First-principles data

HfO₂(1̄11) (monoclinic, clean surface), one impact of a neutral 25 eV C atom, incidence along the surface normal, lateral distance 0.80 Å to the O atom 1.2 Å below the top and 1.59 Å to the Hf atom 1.2 Å below the top, slab temperature 0 K by r2SCAN molecular dynamics (remark: not checked against measurements; one trajectory, not a mean) → relaxed depth of the C that stays (below the host's highest atom, negative above it) 0.3 Å, number of the slab's bonds left broken (between the atoms that remain, after relaxing) 1, number of new bonds in the slab (between the atoms that remain, after relaxing) 0.00